First-principles data

Hf5ZrRu6 [Cmmm] by DFT (r2SCAN) -> unit-cell parameter a 4.576 Å, lattice parameter b 13.73 Å, unit-cell edge length c 6.463 Å, density 13.00 g/cm^3, ⟨dNN⟩ 2.795 Å, shortest interatomic distance 2.792 Å
HfZr2Co3 [P-3m1], (10-10) surface, 3.8 Å film by DFT (PBEsol) -> density of electronic states g(E) within roughly 0.2 eV on either side of the Fermi level 0.902 states/eV per atom, largest single-site spin moment (m_max) 0.000 μ_B
orthorhombic Cu2HgSiS2Se2 [Fmm2] by PET-OMAD-S (machine-learned potential) -> incompressibility 72 GPa
monoclinic CdHgZnSe3 [Cm] by HISS -> calculated electronic band gap 1.4 eV
wurtzite MgTe [P63mc], Hg substituting for Mg, 1 in 18 by B3LYP -> calculated largest energy gap near the Fermi level 3.228 eV, calculated HOMO-LUMO gap 3.228 eV [expt.: undoped MgTe (β, wurtzite, P63mc): band gap = 3.49 eV (direct)]
NaSbS2, (001) film, about 11 Å thick, with Ag for the outermost Na by DFT (PBEsol) -> electron affinity 4.8 eV
CsBrF6 [R-3m] by PET-MAD-S 1.6 (machine-learned potential) -> heat of formation -1.6 eV atom⁻¹
rhombohedral MnFe4 [R-3m], Cr-for-Mn substitution (Cr_Mn), 1 out of 7 by DFT (PBEsol) (remark: doubtful) -> unit-cell parameter a 3.935 Å, unit-cell edge length c 12.07 Å, average distance from the dopant site to its 8 nearest neighbors 2.412 Å, change in cell volume per atom 0.263 %
trigonal Ca2Pd [P31m], Ag-for-Pd substitution (Ag_Pd) (site 2 of 2), 1 out of 9 by r2SCAN+rVV10 -> substitution energy E_sub 0.8 eV
rhombohedral Pd3Se8 [R-3], neutral H in an interstitial position (H_i), 44 atoms per supercell by DFT (PBEsol) -> density of electronic states g(E) within roughly 0.4 eV on either side of the Fermi level 0.473 states/eV per atom
cubic Ti6PdSb [Pm-3], Mg-for-Ti substitution (Mg_Ti), dopant: Mg, 16.7% by r2SCAN+SOC -> density of electronic states g(E) within roughly 0.4 eV on either side of the Fermi level 0.983 states/eV per atom
orthorhombic SrNbO3, (001) face, 5.7 Å slab by r2SCAN+D3(BJ)-ATM -> E_surf 1.5 J m-2
rhombohedral Zr4P3S [R-3m], neutral P vacancy (V_P) (site 2 of 2), 32-atom cell, chemical potentials of the pure elements by MACE-MPA-0 (machine-learned potential) -> E_form 2.7 eV
orthorhombic OsGa2 [Fddd], Al-for-Ga substitution (Al_Ga), 1 out of 24 by DFT (r2SCAN) -> unit-cell parameter a 4.715 Å, lattice parameter b 8.245 Å, unit-cell edge length c 8.713 Å, average distance from the dopant site to its 10 nearest neighbors 2.660 Å, change in cell volume per atom -0.123 %
trigonal RbNaTeBr6 [P312], (11-20) face, 11.0 Å slab by DFT (r2SCAN) -> calculated Eg^dir 0.989 eV
monoclinic Sr2GaSbP [P2_1/m] by MACE-MPA-0 (machine-learned potential) -> average volume per atom 30 Å³/atom